First-principles data

glassy Si2N2O, reaction Si-O + H2O → Si-OH + H-O of one molecule with one Si-O bond, after reaction at a single site chosen for low TS energy (bond length 1.63 Å, attacked Si bound to 3 O and 1 N, leaving O bound to 2 Si at 120° to the reacting bond); r2SCAN+rVV10 (remark: a learned potential made the glass; the attacked bond doesn't fully break); d(Si–O) between the attacked and leaving atoms: 1.94 Å; distance of the molecule's oxygen atom from the attacked silicon atom: 1.66 Å; distance d(O–H) between the molecule's O and the H being transferred: 2.55 Å; interatomic distance between the departing O and the migrating H: 1.00 Å
amorphous Si30B8O72 (borosilicate glass, 4 B : 15 Si), reaction Si-O + HF → Si-F + H-O of one molecule with one Si-O bond, at one 1.63 Å bond picked for a low product, with the attacked Si bonded to 4 O, and the leaving O to 1 B and 1 Si at an angle of 137° to the bond, with the molecule beside it, before it reacts; r2SCAN+rVV10 (remark: the glass is a bond-switching model); d(Si–O) between the attacked and leaving atoms: 1.66 Å; distance of the molecule's fluorine atom from the attacked silicon atom: 3.22 Å; distance d(F–H) between the molecule's F and the H being transferred: 0.96 Å; interatomic distance between the departing O and the migrating H: 1.62 Å